DFT results

Within LAK, La2Ru3Ge5 (Ibam) (structure optimized with r2SCAN, axes chosen so that b > a > c) is found to have a ballistic conductance per area (across the (001) plane) of 0.118 ×10¹⁵ S/m², a ballistic conductance per area (across the (100) plane) of 0.0883 ×10¹⁵ S/m², a ballistic conductance per area (across the (010) plane) of 0.0612 ×10¹⁵ S/m², a ballistic conductance per area (across the (110) plane) of 0.0817 ×10¹⁵ S/m², a ballistic conductance per area (across the (101) plane) of 0.116 ×10¹⁵ S/m² and a ballistic conductance per area (across the (011) plane) of 0.110 ×10¹⁵ S/m². Cs5Cd2Tl11 (Amm2) (relaxed using the r2SCAN functional, a the shortest axis and b the longest) was studied in r²SCAN, where its ballistic conductance per area (across the (111) plane) equals 0.196 ×10¹⁵ S/m². SrAg5 (P6/mmm) (r2SCAN-relaxed structure) was studied in GGA-PBEsol, where its ballistic conductance per area (across the (0001) plane) equals 0.743 ×10¹⁵ S/m², its ballistic conductance per area (across the (10-10) plane) equals 0.533 ×10¹⁵ S/m², its ballistic conductance per area (across the (11-20) plane) equals 0.548 ×10¹⁵ S/m² and its ballistic conductance per area (across the (10-11) plane) equals 0.697 ×10¹⁵ S/m². K2Au3 (Immm) (relaxed using the r2SCAN functional, a the shortest axis and c the longest) was studied in GGA-PBEsol, where its ballistic conductance per area (across the (111) plane) equals 0.330 ×10¹⁵ S/m². Mo3Ir (Pm-3n) (r2SCAN structure) was studied in GGA-PBEsol (remark: the lattice has imaginary phonons at 295 K in one or more functionals), where its ballistic conductance per area (across the (001) plane) equals 0.816 ×10¹⁵ S/m², its ballistic conductance per area (across the (110) plane) equals 0.901 ×10¹⁵ S/m² and its ballistic conductance per area (across the (111) plane) equals 0.957 ×10¹⁵ S/m². α-zirconium diantimonide (structure optimized with r2SCAN, axes chosen so that b > a > c) was studied in LAK, where its ballistic conductance per area (across the (111) plane) equals 0.0949 ×10¹⁵ S/m². Within r²SCAN, LaNi5P3 (Cmcm) (r2SCAN structure, axes a < c < b) is found to have a ballistic conductance per area (across the (111) plane) of 0.462 ×10¹⁵ S/m². Within r²SCAN with spin–orbit coupling, Hf3Te2 (I4/mmm) (r2SCAN-relaxed structure) (remark: without dispersion, so weakly bound layers or chains may lie too far apart) is found to have a ballistic conductance per area (across the (001) plane) of 0.0644 ×10¹⁵ S/m², a ballistic conductance per area (across the (100) plane) of 0.342 ×10¹⁵ S/m², a ballistic conductance per area (across the (110) plane) of 0.331 ×10¹⁵ S/m², a ballistic conductance per area (across the (101) plane) of 0.336 ×10¹⁵ S/m² and a ballistic conductance per area (across the (111) plane) of 0.328 ×10¹⁵ S/m². Within r²SCAN with spin–orbit coupling, ScRh3 (Pm-3m) (remark: not checked against measurements) is found to have a ballistic conductance per area (across the (001) plane) of 1.02 ×10¹⁵ S/m², a ballistic conductance per area (across the (110) plane) of 0.966 ×10¹⁵ S/m², a ballistic conductance per area (across the (111) plane) of 0.975 ×10¹⁵ S/m² and a ballistic conductance per area (mean over all planes) of 0.988 ×10¹⁵ S/m². Within r²SCAN, CaZn2Ge2 (I4/mmm) (r2SCAN-relaxed structure) is found to have a ballistic conductance per area (across the (001) plane) of 0.282 ×10¹⁵ S/m², a ballistic conductance per area (across the (100) plane) of 0.323 ×10¹⁵ S/m², a ballistic conductance per area (across the (110) plane) of 0.325 ×10¹⁵ S/m², a ballistic conductance per area (across the (101) plane) of 0.322 ×10¹⁵ S/m² and a ballistic conductance per area (across the (111) plane) of 0.324 ×10¹⁵ S/m². Within r²SCAN, LiPdH (P4/mmm) (r2SCAN-relaxed structure) is found to have a ballistic conductance per area (across the (001) plane) of 0.471 ×10¹⁵ S/m², a ballistic conductance per area (across the (100) plane) of 0.537 ×10¹⁵ S/m², a ballistic conductance per area (across the (110) plane) of 0.454 ×10¹⁵ S/m², a ballistic conductance per area (across the (101) plane) of 0.532 ×10¹⁵ S/m² and a ballistic conductance per area (across the (111) plane) of 0.485 ×10¹⁵ S/m². Within r²SCAN, Ni3Sb (Pmmn) (with the a axis shorter than b) (remark: not checked against measurements) is found to have a ballistic conductance per area (across the (001) plane) of 0.858 ×10¹⁵ S/m², a ballistic conductance per area (across the (100) plane) of 0.975 ×10¹⁵ S/m², a ballistic conductance per area (across the (010) plane) of 0.743 ×10¹⁵ S/m², a ballistic conductance per area (across the (110) plane) of 0.922 ×10¹⁵ S/m², a ballistic conductance per area (across the (101) plane) of 0.959 ×10¹⁵ S/m² and a ballistic conductance per area (across the (011) plane) of 0.796 ×10¹⁵ S/m².